Simulation summary

Formula  Theory  Remark  Result
Fd-3m PrPt2(100) on P4/nmm SrHBr(001)  r2SCAN+rVV10  this method failed a lab check: work of separation  ideal work of separation 0.519 J/m²
SrF2(111)/SrMg2Sb2(0001) junction  r2SCAN+rVV10  -  ideal work of separation 0.624 J/m²; shortest distance across the interface 1.98 Å; interface dipole Δ -0.580 eV
ZnTe(110)/CuAlS2(110) junction  r2SCAN+rVV10  -  ideal work of separation 0.354 J/m²; shortest distance across the interface 2.39 Å; interface dipole Δ -0.571 eV
Cr2AlC(0001)/HfB2(0001) junction  r2SCAN+rVV10  -  ideal work of separation 6.07 J/m²; shortest distance across the interface 2.04 Å; ΔΦ (Cr2AlC relative to HfB2) -1.45 eV
ScF3(110)/LaSb5O12(10-14) junction  r2SCAN+rVV10  -  ideal work of separation 0.860 J/m²; shortest distance across the interface 2.01 Å; interface dipole Δ 1.56 eV
PtF4(100)/SnF4(001) junction  r2SCAN+rVV10  -  ideal work of separation 0.762 J/m²; shortest distance across the interface 2.00 Å; interface dipole Δ -0.355 eV
SiO2(100) [I-42d]/MgTiO3(10-14) junction, fit 2  r2SCAN+rVV10  -  ideal work of separation 1.84 J/m²; shortest distance across the interface 1.62 Å; interface dipole Δ 0.240 eV
I-42d CdSnP2(110) on Pbam Bi2Al4O9(100)  r2SCAN+rVV10  -  ideal work of separation 0.757 J/m²; shortest distance across the interface 1.62 Å; interface dipole Δ 1.42 eV
Na2Te(111)/Rb2Te(111) junction  r2SCAN+rVV10  -  ideal work of separation 0.243 J/m²; shortest distance across the interface 3.23 Å; interface dipole Δ 0.251 eV
C2/c Ta2O5(100) on R-3 CaSnO3(0001)  r2SCAN+rVV10  -  ideal work of separation 0.795 J/m²; shortest distance across the interface 2.25 Å; interface dipole Δ 2.83 eV
NaI(100)/BaSe(100) junction  r2SCAN+rVV10  -  ideal work of separation 0.562 J/m²; shortest distance across the interface 3.03 Å; interface dipole Δ 0.873 eV
Mo3Te4(01-12)/tetragonal ZrO2(100) junction, fit 2  r2SCAN+rVV10  this method failed a lab check: work of separation  ideal work of separation 0.404 J/m²
MgF2(110)/CdCl2(0001) junction  r2SCAN+rVV10  -  ideal work of separation 0.213 J/m²; shortest distance across the interface 2.92 Å; interface dipole Δ 0.0788 eV
SnO(001)/Ho2O3(100) junction  r2SCAN+rVV10  -  ideal work of separation 0.601 J/m²; shortest distance across the interface 2.13 Å; interface dipole Δ 0.574 eV
CrO2(100)/Mo2N(001) junction, fit 2  r2SCAN+rVV10  -  ideal work of separation 3.21 J/m²; shortest distance across the interface 1.87 Å; ΔΦ (CrO2 relative to Mo2N) 2.74 eV
Ir(110)/TaIr3(100) junction, fit 4  r2SCAN+rVV10  -  ideal work of separation 5.93 J/m²; shortest distance across the interface 2.42 Å; ΔΦ (Ir relative to TaIr3) 0.121 eV
Fm-3m BaTe(100) on R-3m RbTmO2(10-14), fit 2  r2SCAN+rVV10  -  ideal work of separation 0.413 J/m²; shortest distance across the interface 2.54 Å; interface dipole Δ 1.14 eV
R-3m Bi2Te3(0001) on R-3m Bi4Te3(10-14)  r2SCAN+rVV10  -  ideal work of separation 0.277 J/m²; shortest distance across the interface 3.43 Å; interface dipole Δ 0.245 eV
I41md TaAs(101) on F-43m BAs(111)B, fit 3  r2SCAN+rVV10  this method failed a lab check: work of separation  ideal work of separation 2.17 J/m²
ZnIn2Se4(100)/K2MgH4(001) junction  r2SCAN+rVV10  -  ideal work of separation 0.205 J/m²; shortest distance across the interface 3.14 Å; interface dipole Δ 0.896 eV
Ti(0001) on C-ended Ti3AlC(001) (antiperovskite structure)  r2SCAN+rVV10  -  ideal work of separation 4.00 J/m²; min(W_sep, 2γ_metal) 4.00 J/m²; θ_c 48.4 degrees; vertical distance across the interface 1.78 Å
cubic ZnS(110)/Cu2O(110) junction  r2SCAN+rVV10  -  ideal work of separation 0.883 J/m²; shortest distance across the interface 2.02 Å; interface dipole Δ 0.250 eV
RuO2(110)/Li(100) junction  r2SCAN+rVV10  -  ideal work of separation 3.41 J/m²; shortest distance across the interface 1.80 Å; ΔΦ (RuO2 relative to Li) 2.44 eV
Ta-ended ε-Fe2N-structured Ta2N(0001) with an Os(0001) overlayer  r2SCAN+rVV10  -  ideal work of separation 6.71 J/m²; min(W_sep, 2γ_metal) 6.71 J/m²; θ_c 32.7 degrees; vertical distance across the interface 2.20 Å
BeS(110)/ZnAl2S4(110) junction  r2SCAN+rVV10  -  ideal work of separation 0.555 J/m²; shortest distance across the interface 2.10 Å; interface dipole Δ 0.165 eV
P63/mmc GaS(0001) on R-3 In6WO12(0001)  r2SCAN+rVV10  -  ideal work of separation 0.381 J/m²; shortest distance across the interface 3.02 Å; interface dipole Δ -0.540 eV
P-3m1 MgO2H2(0001) on P-3m1 CaMg2N2(0001)  r2SCAN+rVV10  -  ideal work of separation 1.31 J/m²; shortest distance across the interface 1.04 Å; interface dipole Δ -1.10 eV
Fm-3m NaI(110) on Cmce P(010), fit 2  r2SCAN+rVV10  -  ideal work of separation 0.238 J/m²; shortest distance across the interface 3.59 Å; interface dipole Δ 0.232 eV
PrSF(001)/LaSF(001) junction  r2SCAN+rVV10  -  ideal work of separation 1.57 J/m²; shortest distance across the interface 2.91 Å; interface dipole Δ 0.123 eV
GdAlO3(100)/BaSnO3(110) junction  r2SCAN+rVV10  -  ideal work of separation 2.02 J/m²; shortest distance across the interface 1.84 Å; interface dipole Δ 0.578 eV
NaCl(100)/K2PtCl4(111) junction  r2SCAN+rVV10  -  ideal work of separation 0.173 J/m²; shortest distance across the interface 2.65 Å; interface dipole Δ -0.291 eV
Ca3Ti2O7(100)/ZnAl2Se4(100) junction  r2SCAN+rVV10  -  ideal work of separation 0.290 J/m²; shortest distance across the interface 2.93 Å; interface dipole Δ -0.340 eV